{"formula": "β-Si3N4(0001) surface terminated with 6.0 NH2 and 6.0 NH per nm²", "case": "band of the antisymmetric N-H stretch of weakly hydrogen-bonded NH2 bonded to Si (4 modes per cell) at the reacting site after the step N-H* + MoF6 → N-MoF5* + HF, slab model with a cell area of 1.5 nm²", "xc": "r2SCAN+rVV10", "remark": "such values missed their lab check in r2SCAN+rVV10; the product may have lower forms; rough for a hydrogen-bonded group", "Morse-estimated fundamental ν01 [1/cm]": 3455}
{"formula": "a-SiO2 with 4.1 surface OH sites per nm²", "case": "band of the O-H stretch of hydrogen-bonded OH bonded to Si (one mode per cell) at the reacting site before the step O-H* + O-HfCl3* → (O)2HfCl2* + HCl (earlier: HfCl4 binds at O-H and loses Cl as HCl), slab model with a cell area of 1.5 nm²", "xc": "r2SCAN+rVV10", "remark": "such values missed their lab check in r2SCAN+rVV10; one small patch, and a learned potential made the glass; rough for a hydrogen-bonded group", "Morse-estimated fundamental ν01 [1/cm]": 3293}
{"formula": "OH-terminated α-Al2O3(0001) with 15.3 bridging OH nm⁻²", "case": "band of the O-H stretch of weakly hydrogen-bonded OH bonded to two Al (mixed with the O-H stretch of hydrogen-bonded OH bonded to two Al; one mode per cell) at the reacting site after the step O-H* + SiMe3Cl → O-SiMe3* + HCl, slab model with a cell area of 1.4 nm²", "xc": "r2SCAN+rVV10", "remark": "such values missed their lab check in r2SCAN+rVV10; the product may have lower forms; rough for a hydrogen-bonded group", "Morse-estimated fundamental ν01 [1/cm]": 3655}